First-principles data

At the harmonic transition-state theory on optB88-vdW//rev-vdW-DF2 level, the dissociation of adsorbed HCOOH into adsorbed CHOH and O on CH2CHCH2-precovered Ru(0001) (2.9 CH2CHCH2 per nm²) (lateral cell area: 1.02 nm²) (remark: the same calculation in rev-vdW-DF2 missed its lab check on clean surfaces' barriers; any barrier to entering the layer is left out) shows a log10 of the probability of reaction per impinging gas molecule at 300 °C, provided the layer does not block it of -2.8.